CuAuNiSn2 in P3m1, trigonal was studied in r2SCAN, where its density equals 10.51 g/cm³, its mean distance to the nearest neighbour equals 2.631 Å, its lattice constant a equals 4.334 Å, its lattice constant c equals 5.407 Å and its mean distance from Cu to its 11 nearest neighbours equals 2.751 Å.
Li4CaPbP2H2 in Amm2, orthorhombic (1 + 1 superlattice) was studied in r2SCAN, where its density equals 3.575 g/cm³, its mean distance to the nearest neighbour equals 2.139 Å, its lattice constant a equals 7.345 Å, its lattice constant b equals 3.950 Å, its lattice constant c equals 10.86 Å and its mean distance from Pb to its 17 nearest neighbours equals 3.244 Å.
Within PBEsol, IrIn2Sn2 in P4/nbm, tetragonal (2 + 2 superlattice) is found to have a density of 9.436 g/cm³, a mean distance to the nearest neighbour of 2.725 Å, a lattice constant a of 6.241 Å, a lattice constant c of 11.91 Å, a mean distance from Sn to its 9 nearest neighbours of 3.087 Å and a mean distance from In to its 9 nearest neighbours of 3.110 Å.
BaSrCaSnO in Pmmm, orthorhombic (1 + 1 superlattice) was studied in r2SCAN, where its density equals 4.784 g/cm³, its mean distance to the nearest neighbour equals 2.775 Å, its lattice constant a equals 4.985 Å, its lattice constant b equals 5.237 Å, its mean distance from Sr to its 2 nearest neighbours equals 2.619 Å and its mean distance from Ca to its 2 nearest neighbours equals 2.493 Å.
Fe4RbKSe4 in P4/nmm (2 + 2 superlattice) was studied in PBEsol, where its density equals 5.428 g/cm³, its mean distance to the nearest neighbour equals 2.628 Å, its lattice constant a equals 3.697 Å, its lattice constant c equals 29.72 Å, its mean distance from K to its 20 nearest neighbours equals 3.701 Å and its mean distance from Rb to its 20 nearest neighbours equals 3.788 Å.
Within r2SCAN, Ta2Mo2CoIrRh2 in Pmmm, orthorhombic (1 + 1 superlattice) is found to have a density of 14.30 g/cm³, a mean distance to the nearest neighbour of 2.717 Å, a lattice constant a of 3.883 Å, a lattice constant b of 3.936 Å, a lattice constant c of 7.681 Å and a mean distance from Ir to its 12 nearest neighbours of 2.767 Å.
When PdTe (P63/mmc) is measured, the density is 9.18 g/cm³ (kotulskite, nickeline type) and a = 4.13, c = 5.66 Å (NiAs type, composition may deviate from nominal). Within r2SCAN, kotulskite (PdTe) in P63/mmc is found to have a density of 8.930 g/cm³, a mean distance to the nearest neighbour of 2.810 Å, a lattice constant a of 4.184 Å, a lattice constant c of 5.741 Å and a mean distance from Pd to its 8 nearest neighbours of 2.825 Å.
Fe4MnCoPt4Ni2 in P4mm (1 + 1 superlattice) was studied in PBEsol, where its density equals 13.50 g/cm³, its mean distance to the nearest neighbour equals 2.564 Å, its lattice constant a equals 2.657 Å, its lattice constant c equals 21.52 Å, its mean distance from Co to its 12 nearest neighbours equals 2.576 Å and its mean distance from Mn to its 12 nearest neighbours equals 2.616 Å.
Within r2SCAN, Ta6FeRu in Amm2 (1 + 1 superlattice) is found to have a density of 15.77 g/cm³, a mean distance to the nearest neighbour of 2.746 Å, a lattice constant a of 4.518 Å, a lattice constant b of 6.429 Å, a lattice constant c of 9.013 Å and a mean distance from Ru to its 8 nearest neighbours of 2.763 Å.
Within r2SCAN, Ag2In2SeSTe2 in R3m (2 + 2 superlattice) is found to have a density of 5.548 g/cm³, a mean distance to the nearest neighbour of 2.676 Å, a lattice constant a of 4.429 Å, a lattice constant c of 85.79 Å, a mean distance from Se to its 4 nearest neighbours of 2.745 Å and a mean distance from S to its 4 nearest neighbours of 2.661 Å.
NbCoNi4 in F-43m, cubic was studied in r2SCAN, where its density equals 9.101 g/cm³, its mean distance to the nearest neighbour equals 2.443 Å, its lattice constant a equals 6.559 Å and its mean distance from Co to its 16 nearest neighbours equals 2.748 Å.
Within HSE06, MgZnC2N4 in R-3m (2 + 2 superlattice) is found to have a density of 3.248 g/cm³, a mean distance to the nearest neighbour of 1.466 Å, a lattice constant a of 3.270 Å, a lattice constant c of 56.23 Å, a mean distance from Mg to its 6 nearest neighbours of 2.199 Å and a mean distance from Zn to its 6 nearest neighbours of 2.192 Å.
Within r2SCAN, ScTaIr2Sb2 in Pmn21, orthorhombic is found to have a density of 11.60 g/cm³, a mean distance to the nearest neighbour of 2.638 Å, a lattice constant a of 4.422 Å, a lattice constant b of 8.847 Å, a lattice constant c of 6.248 Å and a mean distance from Sc to its 10 nearest neighbours of 2.975 Å.
FeCoNiPt in Pmm2, orthorhombic (1 + 1 superlattice) was studied in PBEsol, where its density equals 12.85 g/cm³, its mean distance to the nearest neighbour equals 2.552 Å, its lattice constant a equals 3.604 Å, its lattice constant b equals 3.642 Å, its lattice constant c equals 7.259 Å and its mean distance from Ni to its 12 nearest neighbours equals 2.565 Å.
RbTlK2Cd2O4 in P4mm, tetragonal (2 + 2 superlattice) was studied in HSE06, where its density equals 4.733 g/cm³, its mean distance to the nearest neighbour equals 2.236 Å, its lattice constant a equals 4.061 Å, its lattice constant c equals 27.95 Å, its mean distance from Rb to its 5 nearest neighbours equals 2.882 Å and its mean distance from Tl to its 5 nearest neighbours equals 2.814 Å.
Within r2SCAN, CrFeIrPt in Pmm2, orthorhombic (1 + 1 superlattice) (remark: not the ground state) is found to have a density of 14.55 g/cm³, a mean distance to the nearest neighbour of 2.639 Å, a lattice constant a of 4.424 Å, a lattice constant b of 5.606 Å, a lattice constant c of 4.555 Å and a mean distance from Ir to its 12 nearest neighbours of 2.711 Å.